Task: estimate the PBEsol on rescaled r2SCAN geometries result for chlorine trapped by the nitrogen vacancy in ditantalum nitride (Ta2N) (No. 162) (the lowest of the inequivalent N sites, Cl next to 6 Ta, including the vacancy's formation, Cl taken from HCl with release of H2, removed N referred to the pure element) (remark: not checked against measurements).
Answer: energy of solution ΔE_sol (ZPE not included) 6.91 eV and ZPE-corrected solution energy (ZPE from r2SCAN) 6.93 eV

Q: What does r2SCAN+rVV10 on r2SCAN geometries give for an extra Cu atom in hydrogenated amorphous silicon nitride (SiN:H) with 20% H (charge +2, Fermi level at mid-gap, mean over cells' lowest sites) (remark: not checked against measurements; the glass is a bond-switching model; the glass settled further in some cells; the guest binds to a flaw of the glass in some cells)?
A: The dissolution energy relative to bulk Cu is 3.62 eV and the insertion energy relative to an isolated Cu atom is -0.52 eV.

Task: estimate the rev-vdW-DF2 on r2SCAN+rVV10 geometries result for one triplet O2 molecule in SiO2 (amorphous) (most favorable site in one cell, center to nearest glass atom 3.03 Å before insertion, shortest contact after insertion 3.00 Å for O–O) (remark: not checked against measurements; a learned potential made the glass; the search can miss sites where the gas takes an electron or reacts).
Answer: solution energy (relative to the free gas, negative if bound) -0.22 eV

Task: estimate the PBEsol on r2SCAN geometries result for an aluminum-on-vanadium substitution in divanadium nitride (V2N) (No. 162) (chemical potentials bounded by the elemental phases or spontaneous vacancy formation, competing compounds not considered) (remark: not checked against measurements).
Answer: Al impurity formation energy in the V-rich limit, referenced to bulk Al 1.28 eV and Al impurity formation energy in the N-rich limit, referenced to bulk Al -0.40 eV

Task: estimate the PBEsol on r2SCAN geometries result for a gold-on-titanium substitution in titanium trialuminide (TiAl3) (No. 139) (chemical potentials bounded by the elemental phases or spontaneous vacancy formation, competing compounds not considered) (remark: not checked against measurements).
Answer: Au impurity formation energy in the Ti-rich limit, referenced to bulk Au 1.47 eV and Au impurity formation energy in the Al-rich limit, referenced to bulk Au -0.14 eV

Task: estimate the optB86b-vdW on r2SCAN geometries result for a niobium-on-titanium substitution in titanium disilicide (TiSi2) (No. 70) (chemical potentials bounded by the elemental phases or spontaneous vacancy formation, competing compounds not considered) (remark: not checked against measurements).
Answer: Nb impurity formation energy in the Ti-rich limit, referenced to bulk Nb -0.01 eV and Nb impurity formation energy in the Si-rich limit, referenced to bulk Nb -1.66 eV

Task: estimate the PBEsol on r2SCAN geometries result for an Mo atom inserted into amorphous HfAl2O5 (charge +2, Fermi level at the gap centre, ⟨lowest-energy site⟩ averaged over the simulation cells) (remark: not checked against measurements; a learned potential made the glass; the glass settled further in some cells).
Answer: dissolution energy relative to bulk Mo 3.20 eV and insertion energy relative to an isolated Mo atom -3.92 eV

Q: What does HSE06 on r2SCAN geometries give for a single Sb impurity in porous organosilicate glass (SiCOH) with methyl groups numbering two-thirds of the Si atoms (total cell charge 0, mean over cells of the lowest-energy site) (remark: not checked against measurements; the glass is a bond-switching model)?
A: The insertion energy relative to an isolated Sb atom is -0.36 eV.

Q: What does PBE0-D3(BJ) on r2SCAN+rVV10 geometries give for one Ar atom in amorphous Si46N32C26H28 (SiCN:H, [H] = 21 at.%) (most stable site in a single supercell, center 2.08 Å from the nearest unperturbed host atom, shortest guest–host distance d(Ar–H) = 2.59 Å) (remark: not checked against measurements; the glass is a bond-switching model; bonds of the glass change)?
A: The solution energy (relative to the free gas, negative if bound) is -0.12 eV.

Task: estimate the r2SCAN+rVV10 on rescaled r2SCAN geometries result for a sulfur interstitial defect in rhodium metal (Rh) (No. 225) (lowest-energy site, S coordinated by 6 Rh, relative to gas-phase S2) (remark: not checked against measurements).
Answer: energy of solution ΔE_sol (ZPE not included) 1.23 eV and ZPE-corrected solution energy (ZPE from r2SCAN) 1.30 eV

Task: estimate the r2SCAN+rVV10 on r2SCAN geometries result for a single Zn impurity in porous organosilicate glass (SiCOH) with methyl groups numbering two-thirds of the Si atoms (total cell charge 0, mean over cells of the lowest-energy site) (remark: not checked against measurements; the glass is a bond-switching model).
Answer: dissolution energy relative to bulk Zn 1.45 eV and insertion energy relative to an isolated Zn atom -0.24 eV

Task: estimate the r2SCAN+rVV10 result for one H2 molecule in amorphous SiOCN with 11 at.% H (Si40O40N18C10H14 model) (most favorable site in one cell, center to nearest glass atom 2.45 Å before insertion, shortest contact after insertion 2.42 Å for H–H) (remark: not checked against measurements; the glass is a bond-switching model).
Answer: solution energy (relative to the free gas, negative if bound) -0.13 eV and zero-point vibrational energy (ZPVE) correction to the solution energy 0.05 eV

Q: What does r2SCAN meta-GGA give for Au on Co's site in CoSi2 (Fm-3m) (remark: not checked against measurements)?
A: The dissolution energy of Au with elemental bulk Au and Co as reference states is 1.80 eV.

Task: estimate the PBEsol on r2SCAN geometries result for an Ga atom inserted into amorphous Ta2N (relaxed from the largest voids, site-averaged) (remark: not checked against measurements; a learned potential made the glass).
Answer: dissolution energy relative to bulk Ga -0.47 eV

Task: estimate the r2SCAN on r2SCAN+rVV10 geometries result for one Xe atom in sp²-bonded a-BN (most stable site in a single supercell, center 2.71 Å from the nearest unperturbed host atom, shortest guest–host distance d(Xe–N) = 3.07 Å) (remark: not checked against measurements; the glass is a bond-switching model).
Answer: solution energy (relative to the free gas, negative if bound) 1.29 eV

Task: estimate the r2SCAN+rVV10 on r2SCAN geometries result for an Na atom inserted into amorphous Al2O3 (charge +1, Fermi level at the gap centre, ⟨lowest-energy site⟩ averaged over the simulation cells) (remark: not checked against measurements; a learned potential made the glass).
Answer: dissolution energy relative to bulk Na -1.70 eV and insertion energy relative to an isolated Na atom -2.84 eV

Q: What does optB86b-vdW on r2SCAN geometries give for a nickel interstitial defect in pentatitanium trisilicide (Ti5Si3) (No. 193) (remark: not checked against measurements; a lower electronic state may exist)?
A: The dissolution energy of Ni, referenced to bulk Ni is 0.29 eV.

Task: estimate the r2SCAN+rVV10 on rescaled r2SCAN geometries result for a fluorine interstitial defect in tantalum nitride (TaN) (No. 189) (most favorable position, F surrounded by 4 Ta and 6 N atoms, with respect to F in gaseous F2) (remark: not checked against measurements).
Answer: energy of solution ΔE_sol (ZPE not included) -1.26 eV and ZPE-corrected solution energy (ZPE from r2SCAN) -1.20 eV

Task: estimate the DD-PBE0 on r2SCAN geometries result for interstitial Mo in a-SiOₓ with stoichiometry parameter x = 1.5 (charge +2, Fermi level at the gap centre, ⟨lowest-energy site⟩ averaged over the simulation cells) (remark: not checked against measurements; the glass is a bond-switching model; the glass settled further in some cells; this method may prefer other sites).
Answer: insertion energy relative to an isolated Mo atom 0.88 eV

Task: estimate the PBEsol on r2SCAN geometries result for an extra Al atom in amorphous Ni55W45 (relaxed from the largest voids, mean over sites) (remark: not checked against measurements; a learned potential made the glass).
Answer: dissolution energy relative to bulk Al -0.49 eV

Task: estimate the r2SCAN+rVV10 on rescaled r2SCAN geometries result for F trapped at a vacancy of Ru in RuSi (Pm-3m) (F next to 3 Si and 1 Ru, including the vacancy's formation, F taken from F2 gas, removed Ru referred to the pure element) (remark: not checked against measurements).
Answer: energy of solution ΔE_sol (ZPE not included) 1.59 eV and ZPE-corrected solution energy (ZPE from r2SCAN) 1.60 eV

Task: estimate the r2SCAN meta-GGA result for an extra Ru atom in amorphous Nb2O5 (charge +1, Fermi level at mid-gap, mean over cells' lowest sites) (remark: not checked against measurements; a learned potential made the glass; charge or spin leaves the guest in some cells).
Answer: dissolution energy relative to bulk Ru 0.71 eV and insertion energy relative to an isolated Ru atom -5.57 eV

Task: estimate the r2SCAN meta-GGA result for a manganese-on-nitrogen substitution in dimolybdenum nitride (Mo2N) (No. 141) (chemical potentials bounded by the elemental phases or spontaneous vacancy formation, competing compounds not considered) (remark: not checked against measurements; the host's order may not be its lowest; the perfect host can distort, which makes this less sure).
Answer: Mn impurity formation energy in the Mo-rich limit, referenced to bulk Mn 4.45 eV and Mn impurity formation energy in the N-rich limit, referenced to bulk Mn 4.49 eV

Task: estimate the RPBE on r2SCAN geometries result for a cobalt-on-molybdenum substitution in molybdenum monocarbide (MoC) (No. 187) (chemical potentials bounded by the elemental phases or spontaneous vacancy formation, competing compounds not considered) (remark: not checked against measurements).
Answer: Co impurity formation energy in the Mo-rich limit, referenced to bulk Co 2.32 eV and Co impurity formation energy in the C-rich limit, referenced to bulk Co 1.96 eV